Simulation summary

formula  symmetry  theory  bulk elastic modulus [GPa]
YScPdAg  P4mm  r²SCAN  92
Cd2FeGeO4  P1  r2SCAN+U  87
InSn₂S₄  Cmmm  r²SCAN  53
Mg₂Ga₄Ge  I4/mmm  r²SCAN  62
La3CoGa3Si2  P-62m  r²SCAN  73
RbCa2Nb3O10  P4/mmm  r²SCAN  100
VRuAu  P4/nmm  r²SCAN  196
lithium metaborate dihydrate  Pbca  r²SCAN  41